{"formula": "As-substituted ZnTe (F-43m, 3.12% As occupancy on the Te site, 5.6×10²⁰ cm⁻³)", "case": "periodic array of neutral dopants, at the undoped r2SCAN+rVV10 lattice, no spin-orbit coupling", "xc": "LAK on r2SCAN geometries", "remark": "the same calculation in HSE06 missed its lab check", "calculated change in the band gap on doping (between the host-like band edges) [eV]": -0.059}
{"formula": "Be-substituted InSb (F-43m, 3.12% Be occupancy on the In site, 4.5×10²⁰ cm⁻³)", "case": "periodic array of neutral dopants, at the undoped r2SCAN+rVV10 lattice, no spin-orbit coupling", "xc": "DFT (r2SCAN)", "remark": "the same calculation in HSE06 missed its lab check", "calculated change in the band gap on doping (between the host-like band edges) [eV]": 0.031}